optB88-vdW//rev-vdW-DF2 run on NH2* → NH* + H* step on the (101) face of Al/Cu-terminated θ-CuAl2 (remark: the same calculation in rev-vdW-DF2 missed its lab check) finished: activation barrier from the adsorbed reactant = 1.40 eV
HSE06 ΔSCF on r2SCAN+rVV10 geometries run on aminated m-HfO2(001) surface with bridging NH2 and bridging OH coverages of 3.8 and 3.8 nm⁻², respectively, surface Hf atom (bonded to 5 O and N, and to N of the adsorbate; 1.1 Å below the adsorbate-free surface's top heavy atom) beside intact adsorbed Hf(NMe2)4, coverage 0.95 per nm² (remark: its lab check passed, but had no case like this; the surface is metastable, as it has a lower form; its calibration, in a metal, may not carry over; at best metastable, as a reacted form is lower; less sure, as electrons probably drifted into a level that the hole pulls down; less sure for a transition metal in a compound) finished: core-level Hf 4f7/2 binding energy (from the vacuum level of the adsorbate-free surface, calibrated to one measured line) = 20.74 eV
r²SCAN run on amorphous In-Ga-Zn-O (In:Ga:Zn = 5:1:3), O atom (bonded to 3 In; 2.27 Å from the defect) at interstitial H (charge -1; as H on metal; nearest metals Zn at 1.7 Å, In at 1.9 Å, In at 2.7 Å, In at 3.3 Å and Ga at 3.3 Å) (remark: such values missed their lab check; a learned potential made the glass; usually not the lowest form at this charge) finished: quadrupole coupling C_Q of ¹⁷O = 5.58 MHz, field-gradient asymmetry η = 0.28
r2SCAN with semicore states run on amorphous In-Ga-Zn-O (In:Ga:Zn = 2:1:2), Ga atom (bonded to 5 O at 1.85 to 2.17 Å), defect-free, quenched sample 5 (remark: such values missed their lab check; a learned potential made the glass) finished: quadrupole coupling C_Q of ⁷¹Ga = -19.0 MHz